DFT results

[HSE06 ΔSCF on r²SCAN geometries] amorphous Ga-Zn oxide (Ga:Zn = 5:1), O atom (of a hydroxyl; neighbours Ga at 2.08 Å (which has 6 O), Zn at 2.08 Å (3 O), Ga at 2.18 Å (5 O); H at 0.997 Å; 1.0 Å from the defect) at interstitial H (charge -1; as a hydroxyl; nearest metals Zn at 2.2 Å, Ga at 2.6 Å, Ga at 2.7 Å, Ga at 2.8 Å and Ga at 2.9 Å) (remark: a learned potential made the glass; metals trap two of the electrons; includes a lasting rearrangement of the glass; without the cell's charged background, about 0.2 eV higher per unit of positive charge): O 1s XPS binding energy shift vs. the mean over O atoms in the defect-free film = 0.30 eV